DFT results

## Sr3PtO6 in R-3
DFT (r2SCAN) results
√⟨u_c²⟩ of Sr at 298 K: 0.098 angstrom
rms displacement of Sr perpendicular to c at 298 K: 0.083 angstrom
√⟨u_c²⟩ of Pt at 298 K: 0.074 angstrom
rms displacement of Pt perpendicular to c at 298 K: 0.064 angstrom
√⟨u_c²⟩ of O at 298 K: 0.102 angstrom
rms displacement of O perpendicular to c at 298 K: 0.092 angstrom

## MnMg3Se4 in Pmn2_1, #31
r2SCAN+rVV10 results
root mean square displacement (RMSD) of Se along the crystallographic a axis at 298 K: 0.117 angstrom
u_rms(Se) along b at 298 K: 0.117 angstrom
√⟨u_c²⟩ of Se at 298 K: 0.120 angstrom

## Al5C3N in P63mc
DFT (r2SCAN) results
√⟨u_c²⟩ of Al at 298 K: 0.061 angstrom
rms displacement of Al perpendicular to c at 298 K: 0.063 angstrom
√⟨u_c²⟩ of C at 298 K: 0.062 angstrom
rms displacement of C perpendicular to c at 298 K: 0.060 angstrom
√⟨u_c²⟩ of N at 298 K: 0.059 angstrom
rms displacement of N perpendicular to c at 298 K: 0.065 angstrom

## YInS3 in P21/m
r2SCAN+rVV10 results
root mean square displacement (RMSD) of Y along the crystallographic a axis at 298 K: 0.117 angstrom
u_rms(Y) along b at 298 K: 0.096 angstrom
√⟨u_c²⟩ of Y at 298 K: 0.107 angstrom
root mean square displacement (RMSD) of In along the crystallographic a axis at 298 K: 0.114 angstrom
u_rms(In) along b at 298 K: 0.110 angstrom
√⟨u_c²⟩ of In at 298 K: 0.152 angstrom

## Eu2BrClF2 in P4mm
DFT (r2SCAN) results
√⟨u_c²⟩ of Eu at 298 K: 0.111 angstrom
rms displacement of Eu perpendicular to c at 298 K: 0.092 angstrom
√⟨u_c²⟩ of Br at 298 K: 0.106 angstrom
rms displacement of Br perpendicular to c at 298 K: 0.108 angstrom
√⟨u_c²⟩ of Cl at 298 K: 0.128 angstrom
rms displacement of Cl perpendicular to c at 298 K: 0.114 angstrom

## BaZnSe2O8 in R-3, #148
DFT (r2SCAN) results
√⟨u_c²⟩ of O at 298 K: 0.121 angstrom
rms displacement of O perpendicular to c at 298 K: 0.104 angstrom

## HfLa2SrO6 in R3, #146
DFT (r2SCAN) results
√⟨u_c²⟩ of Sr at 298 K: 0.089 angstrom
rms displacement of Sr perpendicular to c at 298 K: 0.078 angstrom
√⟨u_c²⟩ of La at 298 K: 0.088 angstrom
rms displacement of La perpendicular to c at 298 K: 0.075 angstrom
√⟨u_c²⟩ of Hf at 298 K: 0.074 angstrom
rms displacement of Hf perpendicular to c at 298 K: 0.063 angstrom

## ThLi2P2 in P-3m1, #164
DFT (r2SCAN) results
√⟨u_c²⟩ of Li at 298 K: 0.113 angstrom
rms displacement of Li perpendicular to c at 298 K: 0.127 angstrom
√⟨u_c²⟩ of Th at 298 K: 0.083 angstrom
rms displacement of Th perpendicular to c at 298 K: 0.069 angstrom
√⟨u_c²⟩ of P at 298 K: 0.083 angstrom
rms displacement of P perpendicular to c at 298 K: 0.082 angstrom

## Sr2NiB2O6 in C2/m, #12
r2SCAN+U results
root mean square displacement (RMSD) of Sr along the crystallographic a axis at 298 K: 0.070 angstrom
u_rms(Sr) along b at 298 K: 0.079 angstrom
√⟨u_c²⟩ of Sr at 298 K: 0.089 angstrom
root mean square displacement (RMSD) of Ni along the crystallographic a axis at 298 K: 0.076 angstrom
u_rms(Ni) along b at 298 K: 0.065 angstrom
√⟨u_c²⟩ of Ni at 298 K: 0.075 angstrom

## Mn3Cs2Se4 in Ibam, #72
r2SCAN+rVV10 results
root mean square displacement (RMSD) of Cs along the crystallographic a axis at 298 K: 0.143 angstrom
u_rms(Cs) along b at 298 K: 0.138 angstrom
√⟨u_c²⟩ of Cs at 298 K: 0.141 angstrom
root mean square displacement (RMSD) of Mn along the crystallographic a axis at 298 K: 0.113 angstrom
u_rms(Mn) along b at 298 K: 0.115 angstrom
√⟨u_c²⟩ of Mn at 298 K: 0.122 angstrom

## V2FeAg3O8 in C2/c, #15
r2SCAN+U results
root mean square displacement (RMSD) of Ag along the crystallographic a axis at 298 K: 0.195 angstrom
u_rms(Ag) along b at 298 K: 0.130 angstrom
√⟨u_c²⟩ of Ag at 298 K: 0.146 angstrom
root mean square displacement (RMSD) of Fe along the crystallographic a axis at 298 K: 0.082 angstrom
u_rms(Fe) along b at 298 K: 0.086 angstrom
√⟨u_c²⟩ of Fe at 298 K: 0.100 angstrom

## Ti5PtBa6O18 in P3m1, #156
DFT (r2SCAN) results
√⟨u_c²⟩ of Ba at 298 K: 0.083 angstrom
rms displacement of Ba perpendicular to c at 298 K: 0.077 angstrom
√⟨u_c²⟩ of Pt at 298 K: 0.050 angstrom
rms displacement of Pt perpendicular to c at 298 K: 0.054 angstrom
√⟨u_c²⟩ of Ti at 298 K: 0.062 angstrom
rms displacement of Ti perpendicular to c at 298 K: 0.073 angstrom

## SrBiCuOSe2 in P21/m
DFT (r2SCAN) results
root mean square displacement (RMSD) of Cu along the crystallographic a axis at 298 K: 0.140 angstrom
u_rms(Cu) along b at 298 K: 0.149 angstrom
√⟨u_c²⟩ of Cu at 298 K: 0.138 angstrom
root mean square displacement (RMSD) of O along the crystallographic a axis at 298 K: 0.102 angstrom
u_rms(O) along b at 298 K: 0.099 angstrom
√⟨u_c²⟩ of O at 298 K: 0.106 angstrom

## double perovskite WMgGdNaO6
DFT (r2SCAN) results
root mean square displacement (RMSD) of Mg along the crystallographic a axis at 298 K: 0.071 angstrom
u_rms(Mg) along b at 298 K: 0.070 angstrom
√⟨u_c²⟩ of Mg at 298 K: 0.069 angstrom
root mean square displacement (RMSD) of W along the crystallographic a axis at 298 K: 0.056 angstrom
u_rms(W) along b at 298 K: 0.056 angstrom
√⟨u_c²⟩ of W at 298 K: 0.057 angstrom

## Zr8C4O in P-4m2
DFT (r2SCAN) results
√⟨u_c²⟩ of Zr at 298 K: 0.057 angstrom
rms displacement of Zr perpendicular to c at 298 K: 0.064 angstrom
√⟨u_c²⟩ of C at 298 K: 0.067 angstrom
rms displacement of C perpendicular to c at 298 K: 0.066 angstrom
√⟨u_c²⟩ of O at 298 K: 0.083 angstrom
rms displacement of O perpendicular to c at 298 K: 0.069 angstrom

## aragonite-type BaCO3
DFT (r2SCAN) results
root mean square displacement (RMSD) of Ba along the crystallographic a axis at 298 K: 0.104 angstrom
u_rms(Ba) along b at 298 K: 0.090 angstrom
√⟨u_c²⟩ of Ba at 298 K: 0.093 angstrom
root mean square displacement (RMSD) of C along the crystallographic a axis at 298 K: 0.100 angstrom
u_rms(C) along b at 298 K: 0.093 angstrom
√⟨u_c²⟩ of C at 298 K: 0.100 angstrom

## ZrCuTlS3 in Cmcm, #63
DFT (r2SCAN) results
root mean square displacement (RMSD) of Zr along the crystallographic a axis at 298 K: 0.084 angstrom
u_rms(Zr) along b at 298 K: 0.109 angstrom
√⟨u_c²⟩ of Zr at 298 K: 0.092 angstrom
root mean square displacement (RMSD) of S along the crystallographic a axis at 298 K: 0.092 angstrom
u_rms(S) along b at 298 K: 0.103 angstrom
√⟨u_c²⟩ of S at 298 K: 0.092 angstrom

## Ga3InO6 in P-1, #2
DFT (r2SCAN) results
root mean square displacement (RMSD) of O along the crystallographic a axis at 298 K: 0.070 angstrom
u_rms(O) along b at 298 K: 0.080 angstrom
√⟨u_c²⟩ of O at 298 K: 0.076 angstrom

## In2ZnO4 in Pnma, #62
DFT (r2SCAN) results
root mean square displacement (RMSD) of O along the crystallographic a axis at 298 K: 0.080 angstrom
u_rms(O) along b at 298 K: 0.086 angstrom
√⟨u_c²⟩ of O at 298 K: 0.095 angstrom

## orthopyroxene MgGeO3
DFT (r2SCAN) results
root mean square displacement (RMSD) of O along the crystallographic a axis at 298 K: 0.077 angstrom
u_rms(O) along b at 298 K: 0.080 angstrom
√⟨u_c²⟩ of O at 298 K: 0.081 angstrom

## Ca4AsNSe in I4mm
DFT (r2SCAN) results
√⟨u_c²⟩ of Se at 298 K: 0.085 angstrom
rms displacement of Se perpendicular to c at 298 K: 0.115 angstrom

## V2NiO6 in C2/c, #15
r2SCAN+U results
root mean square displacement (RMSD) of O along the crystallographic a axis at 298 K: 0.110 angstrom
u_rms(O) along b at 298 K: 0.133 angstrom
√⟨u_c²⟩ of O at 298 K: 0.112 angstrom

## Bi2YO4Br in P4/mmm, #123
DFT (r2SCAN) results
√⟨u_c²⟩ of Y at 298 K: 0.088 angstrom
rms displacement of Y perpendicular to c at 298 K: 0.070 angstrom
√⟨u_c²⟩ of Bi at 298 K: 0.077 angstrom
rms displacement of Bi perpendicular to c at 298 K: 0.074 angstrom
√⟨u_c²⟩ of O at 298 K: 0.095 angstrom
rms displacement of O perpendicular to c at 298 K: 0.079 angstrom

## Cr8ZnCu3Se16 in R3m, #160
DFT (r2SCAN) results
√⟨u_c²⟩ of Cu at 298 K: 0.099 angstrom
rms displacement of Cu perpendicular to c at 298 K: 0.099 angstrom
√⟨u_c²⟩ of Zn at 298 K: 0.099 angstrom
rms displacement of Zn perpendicular to c at 298 K: 0.098 angstrom
√⟨u_c²⟩ of Cr at 298 K: 0.086 angstrom
rms displacement of Cr perpendicular to c at 298 K: 0.086 angstrom

## Zn4RbAs2P in P4/mmm, #123
DFT (r2SCAN) results
√⟨u_c²⟩ of P at 298 K: 0.106 angstrom
rms displacement of P perpendicular to c at 298 K: 0.125 angstrom

## PtNa2O3 in Fddd, #70
DFT (r2SCAN) results
root mean square displacement (RMSD) of Na along the crystallographic a axis at 298 K: 0.091 angstrom
u_rms(Na) along b at 298 K: 0.094 angstrom
√⟨u_c²⟩ of Na at 298 K: 0.089 angstrom
root mean square displacement (RMSD) of Pt along the crystallographic a axis at 298 K: 0.056 angstrom
u_rms(Pt) along b at 298 K: 0.053 angstrom
√⟨u_c²⟩ of Pt at 298 K: 0.051 angstrom

## Fr2TlF3 in Cmcm
DFT (r2SCAN) results
root mean square displacement (RMSD) of F along the crystallographic a axis at 298 K: 0.181 angstrom
u_rms(F) along b at 298 K: 0.194 angstrom
√⟨u_c²⟩ of F at 298 K: 0.190 angstrom

## Fe2CaP2 in I4/mmm, #139
DFT (r2SCAN) results
√⟨u_c²⟩ of Ca at 298 K: 0.103 angstrom
rms displacement of Ca perpendicular to c at 298 K: 0.096 angstrom
√⟨u_c²⟩ of Fe at 298 K: 0.097 angstrom
rms displacement of Fe perpendicular to c at 298 K: 0.071 angstrom
√⟨u_c²⟩ of P at 298 K: 0.095 angstrom
rms displacement of P perpendicular to c at 298 K: 0.081 angstrom

## CaSrSi in Pnma, #62
DFT (r2SCAN) results
root mean square displacement (RMSD) of Sr along the crystallographic a axis at 298 K: 0.113 angstrom
u_rms(Sr) along b at 298 K: 0.125 angstrom
√⟨u_c²⟩ of Sr at 298 K: 0.116 angstrom
root mean square displacement (RMSD) of Ca along the crystallographic a axis at 298 K: 0.114 angstrom
u_rms(Ca) along b at 298 K: 0.101 angstrom
√⟨u_c²⟩ of Ca at 298 K: 0.107 angstrom

## NiCaGe2 in Cmcm, #63
DFT (r2SCAN) results
root mean square displacement (RMSD) of Ca along the crystallographic a axis at 298 K: 0.091 angstrom
u_rms(Ca) along b at 298 K: 0.097 angstrom
√⟨u_c²⟩ of Ca at 298 K: 0.091 angstrom
root mean square displacement (RMSD) of Ni along the crystallographic a axis at 298 K: 0.091 angstrom
u_rms(Ni) along b at 298 K: 0.086 angstrom
√⟨u_c²⟩ of Ni at 298 K: 0.086 angstrom

## NbCu3TeSe3 in R3m, #160
DFT (r2SCAN) results
√⟨u_c²⟩ of Cu at 298 K: 0.116 angstrom
rms displacement of Cu perpendicular to c at 298 K: 0.120 angstrom
√⟨u_c²⟩ of Nb at 298 K: 0.080 angstrom
rms displacement of Nb perpendicular to c at 298 K: 0.082 angstrom
√⟨u_c²⟩ of Te at 298 K: 0.088 angstrom
rms displacement of Te perpendicular to c at 298 K: 0.107 angstrom

## ScCoC2 in P4/nmm
DFT (r2SCAN) results
√⟨u_c²⟩ of Sc at 298 K: 0.062 angstrom
rms displacement of Sc perpendicular to c at 298 K: 0.062 angstrom
√⟨u_c²⟩ of Co at 298 K: 0.060 angstrom
rms displacement of Co perpendicular to c at 298 K: 0.057 angstrom
√⟨u_c²⟩ of C at 298 K: 0.060 angstrom
rms displacement of C perpendicular to c at 298 K: 0.068 angstrom